First-principles data

We ran r²SCAN+rVV10 on a freestanding Hf0.5Zr0.5O2 membrane with (110) faces and 5 cation layers, derived from the monoclinic P21/c polymorph (alternately stacked hafnium and zirconium planes, uncoated) (remark: not checked against measurements) and found that its surface stress along the cell's 5.27 Å edge (positive if tensile) is -0.41 N/m, its surface stress perpendicular to the cell's 5.27 Å edge (positive if tensile) is 4.15 N/m and its magnitude of the shear surface stress along the cell's 5.27 Å edge is 0.19 N/m.